* BaLa5Ga3 (space group Pnma): r2SCAN meta-GGA formation enthalpy -0.43 eV/atom
* CrGe4 (space group P-3m1): r2SCAN meta-GGA formation enthalpy 0.05 eV/atom
* Zr3TaS8 (space group R-3m): r²SCAN+rVV10 formation enthalpy -1.61 eV/atom
* 2H-TaSe2, without spin polarization: r²SCAN+rVV10 formation enthalpy -0.93 eV/atom
* CoZn2In (space group P2_1): r2SCAN meta-GGA formation enthalpy -0.01 eV/atom
* SbAsS3 (space group P2_1/c): r2SCAN meta-GGA formation enthalpy -0.22 eV/atom
* AgMnSbO4F2 (space group P-1): r²SCAN+U+rVV10 formation enthalpy -1.66 eV/atom
* SbI3F6 (space group C2): optB86b-vdW formation enthalpy -1.54 eV/atom
* CaCu3O4 (space group P4/mmm): r²SCAN+U+rVV10 formation enthalpy -1.38 eV/atom
* Sr4Lu3F17 (space group R-3): HSE06 hybrid DFT formation enthalpy -4.17 eV/atom
* Ag2HfSiO5 (space group Pna2_1): r2SCAN meta-GGA formation enthalpy -2.30 eV/atom
* Ca2RuIn (space group R3m): r2SCAN meta-GGA formation enthalpy -0.28 eV/atom